First-principles data

PBE run on orthorhombic Sr2MnSi3 (Pnnm, No. 58) finished: heat of formation = -0.3 eV atom⁻¹